VNi15Cu4 [P4/mmm] was studied in DFT-r2SCAN, where its formation energy equals -0.01 eV per atom.